Simulation summary

| Compound | Case | Theory | Remark | Result |
|---|---|---|---|---|
| amorphous InGaZnO4 of low density (5.53 g/cm³) | Zn atom (bonded to 4 O; 3.54 Å from the defect) at interstitial H (charge -1; as H on metal; nearest metals Zn at 1.7 Å, In at 1.9 Å, Zn at 3.0 Å, Ga at 3.3 Å and Ga at 3.5 Å) | r2SCAN | not checked against measurements; a learned potential made the glass; usually not the lowest form at this charge; without the cell's charged background, about 0.2 eV higher per unit of positive charge; with the core hole its sign may differ | initial-state Zn 1s core-level shift (CLS) from the mean Zn binding energy in the defect-free film 0.17 eV; Zn 1s BE shift (initial state only, same atom, defective minus pristine) -0.22 eV |
| amorphous SiO2 with 4.1×10¹⁴ OH/cm² | reaction OH* + MeSH → SMe* + H2O (MeSH = methanethiol), 1.45 nm² supercell, gas pressure 10 Pa | transition-state theory on r2SCAN+rVV10 | this method missed its lab check on sticking probabilities; one patch of a glass that a learned potential made; the reference surface relaxed to a lower form; the slab has a lower form | log10 of the reverse rate constant in s⁻¹ at 250 °C 4.7; log10 of the reactive sticking coefficient at 250 °C -15.4 |
| the reaction C2H4* + O* → CH2CH* + OH* on Ru(0001) | - | r2SCAN+rVV10//rev-vdW-DF2 | not checked against measurements | reaction energy with each species adsorbed separately 0.46 eV |
| a free-standing (001) film of 6 cation layers cut from monoclinic (P21/c) HfO2 | with 3 H2O taken up on each face per 26 Å² cell | r2SCAN+rVV10 | not checked against measurements | distance between cation planes 1 and 2, counting inward from the surface (average of top and bottom faces) 2.612 Å; distance between cation planes 2 and 3, counting inward from the surface (average of top and bottom faces) 2.592 Å; distance between cation planes 3 and 4, counting inward from the surface (average of top and bottom faces) 2.595 Å |